With DFT (PBEsol), we obtain for ScZr2As (scandium zirconium arsenide) (Cmcm) a θD^el of 345.2 K. With r2SCAN meta-GGA, we obtain for NaBiTi2O6 (sodium bismuth titanium oxide) (C2/c) a θD^el of 287.5 K. With DFT-LDA, we obtain for KSnS2 (potassium tin sulfide) (R-3m) a θD^el of 255.2 K. Calculations on TiNi3 intermetallic (R-3m) with MEAM (force field) yield a θD^el of 453.4 K. With r2SCAN meta-GGA, we obtain for YGaB2O6 (R-3) a θD^el of 646.1 K. Calculations on NbMo6Cr intermetallic (Cmmm) with r2SCAN meta-GGA yield a θD^el of 461.2 K. Calculations on NiAs-type IrSn with DFT (PBEsol) yield a θD^el of 262.9 K. Calculations on AuSi (gold silicide) (P63/mmc) with optB88-vdW yield a θD^el of 156.7 K.